Computed values

| Crystal | Symmetry | Functional | Result |
|---|---|---|---|
| Co<sub>2</sub>P<sub>2</sub>O<sub>7</sub> | P-1, No. 2 | r2SCAN+U | elastic constant (C45) -6.4 GPa; elastic constant (C46) -6.3 GPa; elastic constant (C56) -13.7 GPa |
| LaYRhIr | F-43m, No. 216 | DFT-r2SCAN | interband ε2 (3 eV) 12; interband ε2 (5 eV) 8.5 |
| Ba<sub>2</sub>Zn<sub>3</sub>InGa<sub>4</sub> | P-4m2, No. 115 | DFT-r2SCAN | mean interband ε2 from 800 to 2500 nm 23 |
| Sc4Pt2Zn5 | P2/m | DFT-r2SCAN | nearest neighbours (Zn–Zn) 2.52 Å; nearest neighbours (Pt–Zn) 2.63 Å; nearest neighbours (Sc–Pt) 2.67 Å |